First-principles data

formula & symmetry & case & theory & remark & result \\
\hline
Zr₅Sb₃Se & #193 & substitutional S on the Se site, 1-in-4 replacement & SOGGA & - & DOS within ~0.4 eV of E_F 0.559 states/eV per atom \\
Ta₄CoSi (tantalum cobalt silicide) & #97 & neutral Ta-on-Si antisite, pure-element reservoirs, 24-atom supercell & WC & doubtful: it includes the strain energy of another functional's geometry & energy of formation 4.00 eV \\